DFT results

We ran r²SCAN on ZnB2SiO6 [R-3] and found that its theoretical lowest direct band-gap energy E_dir is 6.090 eV.
When ZrS2Br2 [C2/m] is calculated with r2SCAN+D3(BJ) (remark: doubtful), the average electron effective mass is 1.85 mₑ.